{"compound": "orthorhombic LaPt4Zn", "space_group": "Cmmm", "method": "r²SCAN", "a-axis length [Å]": 5.541, "b lattice parameter [Å]": 8.935, "lattice parameter c [Å]": 4.433}